Simulation summary

Ag$_{\mathrm{Hf}}$ in monoclinic HfO$_2$ (No. 14) (charge +2, spin 1/2, about C1 symmetry, nucleus: O with 3 Hf at 2.15 to 2.21 Å, with the most spin) was studied in HSE06, where its N$_p$↑ − N$_p$↓ in the atom's PAW sphere equals 0.642 electrons.